DFT results

crystal, symmetry, functional, remark, result
monoclinic Ba₁₂Sr₁₀CaMg, C2/m, PET-OMat-S (machine-learned potential), -, Γ-point frequency of the computational cell's topmost phonon branch 121.8 cm^-1
β-Zn₂V₂O₇, C2/m, DFT (PBEsol), -, Γ-point frequency of the computational cell's topmost phonon branch 896.7 cm^-1
orthorhombic ordered Na₀.₁₂₅Li₀.₈₇₅O, Imm2, MACE-MPA-0 (machine-learned potential), -, Γ-point frequency of the computational cell's topmost phonon branch 856.0 cm^-1; excess enthalpy over a mechanical mixture of P42/mnm LiO and P42/mnm NaO 17.97 meV atom⁻¹
orthorhombic Pb₂Ge₅Se₅Te₂, Imm2, PET-MAD-S 1.6 (machine-learned potential), -, Γ-point frequency of the computational cell's topmost phonon branch 202.2 cm^-1
orthorhombic CsRb₃C₄O₄, Amm2, MACE-MPA-0 (machine-learned potential), -, Γ-point frequency of the computational cell's topmost phonon branch 1931 cm^-1
SnSi3Ge2C2, Pm, PET-OMat-S (machine-learned potential), -, Γ-point frequency of the computational cell's topmost phonon branch 918.8 cm^-1
tetragonal Cr₂TaNbF₁₂, I4/mmm, PET-OMat-S (machine-learned potential), doubtful: it relaxed to a cell whose proportions differ from the given one's by over 8%, Γ-point frequency of the computational cell's topmost phonon branch 635.2 cm^-1
monoclinic ordered SiSe₀.₂₅S₀.₇₅, C2, vdW-DF2, -, Γ-point frequency of the computational cell's topmost phonon branch 511.3 cm^-1; excess enthalpy over a mechanical mixture of C2/m SiS and C2/m SiSe 1.652 meV atom⁻¹
orthorhombic Mg₂Zn₂S₃Se, Amm2, DFT (PBEsol), -, Γ-point frequency of the computational cell's topmost phonon branch 345.4 cm^-1
tetragonal Ir₂Ni₂Cu₂AlGa₅, I4mm, SevenNet-0 (machine-learned potential), doubtful: it relaxed to a cell whose proportions differ from the given one's by over 8%, Γ-point frequency of the computational cell's topmost phonon branch 301.2 cm^-1; excess enthalpy over a mechanical mixture of P4mm IrNiCuAl₃ and P4mm IrNiCuGa₃ 16.71 meV atom⁻¹
Os7Ru2As6, R3, SevenNet-0 (machine-learned potential), -, Γ-point frequency of the computational cell's topmost phonon branch 244.7 cm^-1; excess enthalpy over a mechanical mixture of P3̄m1 Ru₃As₂ and P3̄m1 Os₃As₂ -8.541 meV atom⁻¹
monoclinic Sn₂PbCd₂S₅, C2/m, PET-MAD-S 1.6+D3(BJ) (machine-learned potential), -, Γ-point frequency of the computational cell's topmost phonon branch 252.1 cm^-1
orthorhombic Zr₄Nb₄Bi₃Sb, Amm2, PET-OMat-S (machine-learned potential), -, Γ-point frequency of the computational cell's topmost phonon branch 232.6 cm^-1
monoclinic SrPb₂B₃P₃O₁₅, C2, MACE-MPA-0 (machine-learned potential), -, Γ-point frequency of the computational cell's topmost phonon branch 1118 cm^-1; excess enthalpy over a mechanical mixture of P3221 PbBPO₅ and P3221 SrBPO₅ -0.141 meV atom⁻¹
MnFe4Ni2Ga, Amm2, r2SCAN meta-GGA, doubtful, Γ-point frequency of the computational cell's topmost phonon branch 294.3 cm^-1; excess enthalpy over a mechanical mixture of P6̄m2 MnFe₆Ga and P6̄m2 MnNi₆Ga -8.312 meV atom⁻¹
cubic ordered CdTe₀.₇₅Se₀.₂₅, P4̄3m, bond-order (force field), -, Γ-point frequency of the computational cell's topmost phonon branch 204.4 cm^-1; excess enthalpy over a mechanical mixture of F4̄3m CdSe and F4̄3m CdTe 9.449 meV atom⁻¹
monoclinic Pb₆SSe₅, C2/m, GFN1-xTB (tight binding), -, Γ-point frequency of the computational cell's topmost phonon branch 253.1 cm^-1
monoclinic Hg₂Zn₂S₂TeSe, Cm, DFT (PBEsol), -, Γ-point frequency of the computational cell's topmost phonon branch 269.0 cm^-1; excess enthalpy over a mechanical mixture of Cm HgZnSSe and Cm HgZnSTe 5.655 meV atom⁻¹
orthorhombic Ti₂Ta₂Pt₄Al₃Cu₅, Fmm2, EAM (force field), doubtful: it relaxed to a cell whose proportions differ from the given one's by over 8%, Γ-point frequency of the computational cell's topmost phonon branch 336.7 cm^-1
rhombohedral Ca₃Zn₅Ru₂O₁₂, R32, SevenNet-l3i5 (machine-learned potential), -, Γ-point frequency of the computational cell's topmost phonon branch 663.8 cm^-1
tetragonal ordered Sn₀.₅Ge₀.₅Pb₃, P4̄2m, PET-OMAD-S (machine-learned potential), -, Γ-point frequency of the computational cell's topmost phonon branch 162.2 cm^-1
Ag2Pt2AlGa, Pm, SevenNet-l3i5 (machine-learned potential), -, Γ-point frequency of the computational cell's topmost phonon branch 328.2 cm^-1
orthorhombic Pb₂SiO₄, Pnma, MACE-MPA-0 (machine-learned potential), -, Γ-point frequency of the computational cell's topmost phonon branch 875.5 cm^-1
CrW7B8, C2, SevenNet-0 (machine-learned potential), -, Γ-point frequency of the computational cell's topmost phonon branch 550.7 cm^-1; excess enthalpy over a mechanical mixture of I41/amd CrB and I41/amd WB 7.658 meV atom⁻¹
monoclinic SrCaHfBiO₆, Cm, SevenNet-0 (machine-learned potential), -, Γ-point frequency of the computational cell's topmost phonon branch 686.0 cm^-1
Na2Li2PtO4, Cm, MACE-MPA-0 (machine-learned potential), -, Γ-point frequency of the computational cell's topmost phonon branch 591.6 cm^-1
MgCdGa7, Imm2, SevenNet-l3i5 (machine-learned potential), doubtful: it relaxed to a cell whose proportions differ from the given one's by over 8%, Γ-point frequency of the computational cell's topmost phonon branch 199.6 cm^-1; excess enthalpy over a mechanical mixture of I4/mmm MgCd₈ and I4/mmm MgGa₈ 6.169 meV atom⁻¹
orthorhombic Hg₃Mg₂S₄Se, Imm2, SevenNet-l3i5 (machine-learned potential), -, Γ-point frequency of the computational cell's topmost phonon branch 251.4 cm^-1
cubic K₂NaUCl₆, Fm3̄m, DFT (PBEsol), -, Γ-point frequency of the computational cell's topmost phonon branch 288.8 cm^-1; largest local magnetic moment (spin contribution) 2.613 μB
cubic CoMgIn₃, Pm3̄m, rVV10, -, Γ-point frequency of the computational cell's topmost phonon branch 267.9 cm^-1; Poisson's ratio (Hill) 0.356
monoclinic BaSrHf₂O₆, Pm, MACE-MPA-0 (machine-learned potential), -, Γ-point frequency of the computational cell's topmost phonon branch 786.6 cm^-1
orthorhombic BaCaAg₂TeSF₂, Imm2, SevenNet-l3i5 (machine-learned potential), -, Γ-point frequency of the computational cell's topmost phonon branch 288.7 cm^-1